First-principles data

Q: What does r2SCAN+rVV10 give for the (110) surface of WCo2Al in P4/mmm (9.6 Å film)?
A: The E_surf is 3.36 J m-2.

Q: What does vdW-DF give for Ir1 O5 V1 in C2/c, no. 15?
A: The near-Fermi-level density of states (DOS, window half-width ≈ 0.4 eV) is 0.455 states/eV per atom.

Q: What does PBEsol+D3(BJ) give for a Br6 Cs1 Pb1 Tl1(11-20) slab in P312, no. 149 (15.1 Å thick film)?
A: The electron affinity χ is 5.14 eV.

Q: What does hybrid DFT (HSE06) give for Ag2 Co2 Cu1 in C2/m, no. 12?
A: The calculated electronic band gap is 0.00 eV.

Q: What does hybrid DFT (HSE06) give for a neutral Ag interstitial in 4H-SiC in P63mc (72-atom cell, from the pure elements) (remark: doubtful: it includes the strain energy of another functional's geometry)?
A: The E_f is 11.36 eV.

Q: What does r2SCAN+D4 give for a substitutional sulfur impurity at the oxygen site in Lu2O3 (lutetium oxide) in R-3c, no. 167 (1 out of 18)?
A: The substitution energy E_sub is 3.40 eV.

Q: What does r2SCAN+SOC give for the (10-10) surface of YIrBi in P-62m (19.7 Å film)?
A: The workfunction is 3.24 eV.

Q: What does r2SCAN+rVV10+SOC give for Cl1 Hf2 Pd2 Te7 in Cm, no. 8 (widely separated impurity pair) (remark: doubtful: it includes the strain energy of another functional's geometry)?
A: The pairwise interaction energy ΔE_int (positive = repulsive) is -0.464 eV.

Q: What does optPBE-vdW give for N substituting for C in Ti3AlC in Cmcm (1 in 6)?
A: The near-Fermi-level density of states (DOS, window half-width ≈ 0.4 eV) is 0.713 states/eV per atom.

Task: estimate the hybrid DFT (HSE06) result for neutral oxygen in an interstitial position in Mg1 Sn9 Y2 in P4/mmm, no. 123 (periodic cell with 24 atoms).
Answer: near-Fermi-level density of states (DOS, window half-width ≈ 0.4 eV) 0.393 states/eV per atom

Task: estimate the vdW-DF2 result for an Al2 Ni2 Ru3 Ti3(0 1 0) slab in Amm2, no. 38 (8.3 Å thick film).
Answer: workfunction 4.75 eV

Q: What does DFT (r2SCAN) give for a neutral gallium monovacancy (site 1 of 4) in As1 Ga4 In4 P7 in P1, no. 1 (periodic cell with 32 atoms)?
A: The calculated maximum gap around the Fermi energy is 0.981 eV and the calculated energy gap between occupied and unoccupied states is 0.000 eV.

Task: estimate the hybrid DFT (HSE06) result for a neutral silicon antisite on the vanadium site in Si1 Ta1 V1 in P-62m, no. 189 (periodic cell with 27 atoms).
Answer: near-Fermi-level density of states (DOS, window half-width ≈ 0.4 eV) 0.277 states/eV per atom, spin polarization near EF -5.13 %, total spin moment per cell 10.09 Bohr magnetons and maximum atom-resolved spin moment 1.537 Bohr magnetons

Q: What does DFT (r2SCAN) give for Co3 Mn1 in R-3m, no. 166?
A: The near-Fermi-level density of states (DOS, window half-width ≈ 0.4 eV) is 1.091 states/eV per atom and the spin polarization near EF is -47.82 %.

Q: What does hybrid DFT (HSE06) give for a Ba1 In1(0 0 1) slab in Cmcm, no. 63 (11.0 Å thick film)?
A: The workfunction is 2.51 eV.

Task: estimate the hybrid DFT (HSE06) result for a slab model of the (100) surface of F3 Ge1 K1 (thickness ≈ 14 Å, indices referred to the ordered cell, Rb substituted for the outermost K).
Answer: calculated electronic band gap 4.48 eV